PBE0 run on Pb3ZrF10 [Pnma] finished: calculated min. direct gap = 7.13 eV, calculated SOC-corrected band gap = 6.60 eV, volumetric mass density = 7.24 g/cc, formation energy ΔE_cp relative to the most competing phases = -3 meV per atom
DFT-r2SCAN run on Pb2CuReO6 [P-1] finished: volumetric mass density = 7.19 g/cc, formation energy ΔE_cp relative to the most competing phases = 7 meV per atom, cohesive energy per atom = 4.82 eV atom⁻¹
r²SCAN+U run on AgMn2FeO6 [C2/m] finished: magnetization M = 0.00 μB/atom
DFT-PBEsol run on ZrCuAl2 [R-3m] finished: calculated band gap = 0.00 eV
r²SCAN+rVV10 run on Li2Cu2Nb5S10 [Cm], spin-restricted finished: formation energy = -1.25 eV atom⁻¹
DFT-r2SCAN run on NaLi3N4 [Cmmm], spin-restricted finished: formation energy = -0.30 eV atom⁻¹
DFT-r2SCAN run on La2Hf2Ta2N5 [R-3m] finished: cell volume per atom = 14.0 Å^3/atom
DFT-r2SCAN run on BaCu3H5 [I4/mcm] finished: formation energy = -0.08 eV atom⁻¹